DFT results

[PBEsol] Ga3AlO6 (space group Cm), -2% uniaxial strain along [010]: E_strain = 3.909 meV atom⁻¹, axial stress under uniaxial loading (tensile positive) = -6.095 GPa
[PBEsol] monoclinic ordered PtGe0.25Si0.75 (space group P21/m): volume = 15.2 Å³/atom
[HSE06] HfSn2GeO8 (space group Pm), on the lattice of HfTi2GeO8: calculated direct band gap = 4.155 eV
[PBE] LaMnAs (space group Amm2): largest single-site spin moment (m_max) = 3.330 μ_B
[PBEsol] tetragonal FePtNi6 (space group P4/mmm), +3.6% shear deformation between [110] and [001]: DOS near EF (about ±0.2 eV) = 1.245 states/eV per atom, degree of spin polarisation around EF = -61.25 %, largest single-site spin moment (m_max) = 2.807 μ_B, E_strain = 6.154 meV atom⁻¹, stress in shear = 4.942 GPa
[HSE06@PBE] orthorhombic Cd2ZnSTe2 (space group Imm2), (001)-plane biaxial strain: -1%: calculated VBM–CBM gap = 1.47 eV
[LDA] tetragonal PbCr2SnO6 (space group P4mm): calculated VBM–CBM gap = 0.00 eV
[GW (G0W0@PBE)] ZnSe, uniaxially strained by +2% along [111]: calculated direct band gap = 2.248 eV [experimental value: unstrained ZnSe (F-43m): band gap 2.8 eV (0 K)]
[PBEsol] hexagonal Sc2InGaO6 (space group P-6m2): hole effective mass mh* harmonically averaged over directions = 1.176 m_0
[PBEsol] tetragonal BaSrTi2O6 (space group P4/mmm) (remark: doubtful): hole effective mass mh* harmonically averaged over directions = 1.112 m_0
[LDA] cubic ordered PbTe0.75Se0.25 (space group P-43m): volume = 43.4 Å³/atom
[PET-OMat-S (machine-learned potential)] H-phase Ti2AlC: lowest optical phonon frequency at Γ (imaginary shown as negative) = 92.76 1/cm
[GFN1-xTB (tight binding)] monoclinic Pt3S2Se4 (space group Cm), uniaxially strained by +1% along [001] (remark: doubtful: it relaxed to a cell whose proportions differ from the given one's by over 8%): DOS near EF (about ±0.2 eV) = 0.074 states/eV per atom, E_strain = 0.019 meV atom⁻¹, axial stress under uniaxial loading (tensile positive) = 0.038 GPa
[PBEsol] Sr2FeTeO6 (space group I4/m): volume = 12.7 Å³/atom
[PET-MAD-S 1.6 (machine-learned potential)] Ta2W2MoN5 (space group P3m1): lowest optical phonon frequency at Γ (imaginary shown as negative) = 48.93 1/cm
[optB86b-vdW] Ge2CoZnS4 (space group P4/mmm) (remark: doubtful): largest single-site spin moment (m_max) = 0.748 μ_B